Simulation summary

| Formula | Space group | Case | Method | Energy of formation [eV] |
|---|---|---|---|---|
| InGa$_{5}$Al$_{2}$Sb$_{8}$ | P1 | neutral In antisite on the Al site (site 1 of 2), 32-atom cell, from the pure elements | DFT (r2SCAN) | 0.2 |
| RbMg$_{4}$Bi$_{3}$ | P4/mmm | neutral native Mg interstitial, 32-atom cell, from the pure elements | PET-OMAD-S (machine-learned potential) | 0.6 |